crystal & symmetry & functional & R(450 nm) [%] & R(550 nm) [%] & R(633 nm) [%] & R(650 nm) [%] \\
\hline
Ta2TeSe2 & P21/m & r2SCAN & 38 & 36 & 34 & 34 \\
Ag2Nb3TeSe6 & Amm2 & r2SCAN & 39 & 38 & 38 & 39 \\
Ca$_3$Au$_4$Zn$_4$ & Immm, orthorhombic & r2SCAN & 62 & 75 & 76 & 76 \\
Nb$_5$IrPt$_4$ & P4/mmm, tetragonal & r2SCAN & 57 & 62 & 62 & 62 \\
LiPd$_4$HgP & P4/mmm, tetragonal & r2SCAN & 49 & 57 & 61 & 61 \\
ordered Hf$_{0.7}$Zr$_{0.3}$ & Immm, orthorhombic & r2SCAN & 52 & 55 & 55 & 56 \\
LaFe$_4$B & P6/mmm, hexagonal & r2SCAN & 54 & 56 & 55 & 54 \\
Ba2Pd4Sb3P & P-4m2 & r2SCAN & 23 & 45 & 57 & 58 \\
Ti6RhC4 & Cmcm & r2SCAN & 48 & 48 & 47 & 47 \\
LaNiAl$_2$ & Cmcm, orthorhombic & r2SCAN & 51 & 53 & 56 & 56 \\
Y$_2$RhSn$_4$ & Amm2, orthorhombic & r2SCAN & 50 & 52 & 52 & 52 \\
Sr$_3$Ca$_{12}$Zn & P4/mmm, tetragonal & r2SCAN & 58 & 75 & 77 & 77 \\
LaMgAg & P$\bar{6}$m2, hexagonal & r2SCAN & 49 & 67 & 71 & 72 \\
Ru$_2$ZrAl & Fm$\bar{3}$m, cubic & r2SCAN & 37 & 51 & 49 & 48 \\
La$_3$ZnAl$_2$ & P4/mmm, tetragonal & r2SCAN & 67 & 61 & 57 & 58 \\
NiTeSe$_2$ & R$\bar{3}$m, rhombohedral & r2SCAN & 50 & 58 & 59 & 59 \\
BaAu$_2$SiTe$_4$ & I$\bar{4}$2m, tetragonal & r2SCAN+rVV10 & 37 & 40 & 41 & 40 \\
ordered Hf$_{0.5}$Zr$_{0.5}$Nb$_2$ & F$\bar{4}$3m, cubic & r2SCAN & 67 & 63 & 60 & 59 \\
Pt$_2$Al$_3$ & P$\bar{3}$m1, trigonal & r2SCAN & 46 & 40 & 38 & 38 \\
NiRuZnGa & Pmmm, orthorhombic & r2SCAN & 52 & 52 & 53 & 54 \\
BaZn$_2$In$_9$ & P6/mmm, hexagonal & r2SCAN & 81 & 80 & 80 & 81 \\
Mg$_2$Ir$_4$In$_2$B & I4/mmm, tetragonal & r2SCAN & 40 & 50 & 51 & 51 \\
Mg$_2$Pt$_5$B & I4mm, tetragonal & r2SCAN & 52 & 60 & 59 & 59 \\
Nb3GeB & Cmcm & r2SCAN & 47 & 49 & 52 & 53 \\